Simulation summary

Within rev-vdW-DF2//r²SCAN+rVV10, the etch step (*N)2SiF2 + HF(g) + H2O(g) → (*N)SiF3 + *NH + H2O(g) (HF breaking the Si-N back bond, with H2O as the proton's relay; once the site has reacted with 1 HF) on β-Si3N4(10-10) with 4.5 NH2 and 4.5 NH per nm² (1.32 nm² cell) (remark: not checked against measurements) is found to have a total adsorption energy of the two co-adsorbed reactants (negative for exothermic adsorption) of -1.44 eV, an E(separated products) − E(separated reactants) of -0.95 eV, a reaction energy before product desorption (relative to isolated reactants) of -1.54 eV and a desorption energy E_des of the volatile product of 0.59 eV.